{"formula": "diamond cubic Si", "case": "germanium substitutional neighboring a gold substitutional (Ge_Si–Au_Si), net spin 2 μB at charge +1 and 3 μB at charge 0", "xc": "HISS + one-dimensional multiphonon theory with HSE06 coupling", "remark": "the spin is unsure; from an extrapolated curve; such values missed their lab check badly, and real capture can be far faster", "direct NMP hole capture cross section, 300 K, charge state 0 [cm²]": 2.2e-15}